DFT results

Formula	System	Method	Remark	E_b(N) at E_F = E_V of a-InGaZn4O7 (vs. free N atom, E_b > 0 means bound) [eV]
defect complex of an oxygen vacancy and an added nitrogen atom near the a-HfO2/a-InGaZn4O7 heterointerface	0.9 Å into the a-InGaZn4O7 from interface 2	HSE06	one site in one model; a nearby site is lower; a lower state of another sort isn't counted; a lower structure may be missing; includes a wider rearrangement of the stack; not checked against measurements	10.94